Computed values

According to r²SCAN+rVV10 shifted to the HSE06 gap, BaCdOSe (P63mc) has an ordinary refractive index at 589 nm of 2.41 and a refractive index n_c at 589 nm of 2.20.
According to r²SCAN+rVV10 shifted to the HSE06 gap, KZnScCl6 (P-31c) has an ordinary refractive index at 589 nm of 1.77 and a refractive index n_c at 589 nm of 1.74.
At the r²SCAN+rVV10 level, C4H14F5InN2 (Ibam) shows a K_0 of 33 GPa.
According to r²SCAN, Ca5Al5Sn (P-6m2) (remark: metallic, and in good metals electrons carry most of the heat) has a ratio of bulk modulus to shear modulus of 1.65, a longitudinal speed of sound of 5.51 km s⁻¹, a shear sound velocity of 3.19 km s⁻¹, a v_m of 3.54 km s⁻¹, a Debye temperature of 359 K and a glass limit of κ_lat of 0.77 W/(m K).